First-principles data

- bare (0001)-oriented cobalt surface, surface Co atom (bonded to 9 Co, and to Mo of the adsorbate; 0.1 Å below the adsorbate-free surface's top heavy atom) beside intact adsorbed MoO2Cl2, θ = 1.19 nm⁻²: PBEsol ΔSCF on r²SCAN+rVV10 geometries (remark: its lab check passed, but had no case like this; partly dissociated, with a bond stretched by over 18%; at best metastable, as a reacted form is lower; about the mean of a spin-split line) core-level Co 2p3/2 binding-energy shift (relative to the substrate's own line) -0.03 eV
- bare Rh(111), Co atom (bonded to 5 C; one of 2 alike) of intact adsorbed dicobalt hexacarbonyl tert-butylacetylene, coverage 1.01 per nm²: r²SCAN ΔSCF on r²SCAN+rVV10 geometries (remark: not checked against measurements; at best metastable, as a reacted form is lower; less sure for a transition metal in a compound) core-level Co 2p3/2 binding-energy shift (relative to Co bonded to 5 C and Co in gaseous CCTBA, after adding the adsorbate-free surface's work function) -2.24 eV, initial-state part of the Co 2p3/2 shift (relative to Co bonded to 5 C and Co in gaseous CCTBA, after adding the adsorbate-free surface's work function) 0.12 eV, final-state (screening) part of the Co 2p3/2 shift (relative to Co bonded to 5 C and Co in gaseous CCTBA, after adding the adsorbate-free surface's work function) -2.36 eV
- (111)-oriented CoSi$_2$ with a bare surface ending in the atomic planes Si, Co, Si, surface Co atom (bonded to 6 Si, and to N of the adsorbate; 0.5 Å below the adsorbate-free surface's top heavy atom; one of 2 alike) beside reacted NF3 (split into N (on Co and Si) and 3 × F (on Si)), θ = 0.91 nm⁻²: PBEsol ΔSCF on r²SCAN+rVV10 geometries (remark: its lab check passed, but had no case like this; other products may be lower) core-level Co 2p3/2 binding-energy shift (relative to the substrate's own line) -0.35 eV
- clean (110)-oriented RuAl surface, Co atom (bonded to 6 C, and to 2 Al and 2 Ru of the surface) of intact adsorbed CoCp2, θ = 1.00 nm⁻²: RPBE ΔSCF on r²SCAN+rVV10 geometries (remark: not checked against measurements; partly dissociated, with a bond stretched by over 18%; at best metastable, as a reacted form is lower; less sure for a transition metal in a compound) core-level Co 2p3/2 binding-energy shift (relative to Co bonded to 7 C in gaseous CoCp(CO)2, after adding the adsorbate-free surface's work function) -3.12 eV
- α-cristobalite SiO$_2$(101) with 4.9 Q³ silanols/nm², Co atom (in a molecule with no bond to the surface; bonded to 7 C) of intact adsorbed CoCp(CO)2, θ = 0.61 nm⁻²: HSE06 ΔSCF on r²SCAN+rVV10 geometries (remark: not checked against measurements; less sure for a transition metal in a compound) core-level Co 2p3/2 binding-energy shift (relative to Co bonded to 7 C in gaseous CoCp(CO)2) 0.39 eV
- bare C54-phase TiSi$_2$(001), Co atom (bonded to H and 2 C, and to 2 Si and Ti of the surface) of intact adsorbed CoCp2, θ = 0.64 nm⁻²: PBEsol ΔSCF on r²SCAN+rVV10 geometries (remark: not checked against measurements; the thin slab distorts; the surface is metastable, as it has a lower form; partly dissociated, with a bond stretched by over 18%; less sure for a transition metal in a compound) core-level Co 2p3/2 binding-energy shift (relative to Co bonded to 7 C in gaseous CoCp(CO)2, after adding the adsorbate-free surface's work function) -4.45 eV
- bare Mo(110), Co atom (bonded to 7 C, and to 3 Mo of the surface) of intact adsorbed CoCp(CO)2, coverage 0.89 per nm²: PBEsol ΔSCF on r²SCAN+rVV10 geometries (remark: not checked against measurements; less sure for a transition metal in a compound) core-level Co 2p3/2 binding-energy shift (relative to Co bonded to 7 C in gaseous CoCp(CO)2, after adding the adsorbate-free surface's work function) -2.45 eV
- InGaZnO$_4$ (amorphous, bare surface), Co atom (bonded to 5 C and Co; one of 2 alike) of intact adsorbed dicobalt hexacarbonyl tert-butylacetylene, θ = 0.86 nm⁻²: r²SCAN ΔSCF on r²SCAN+rVV10 geometries (remark: not checked against measurements; one small patch, and a learned potential made the glass; less sure for a transition metal in a compound) core-level Co 2p3/2 binding-energy shift (relative to Co bonded to 5 C and Co in gaseous CCTBA) -0.13 eV, initial-state part of the Co 2p3/2 shift (relative to Co bonded to 5 C and Co in gaseous CCTBA) 0.74 eV, final-state (screening) part of the Co 2p3/2 shift (relative to Co bonded to 5 C and Co in gaseous CCTBA) -0.87 eV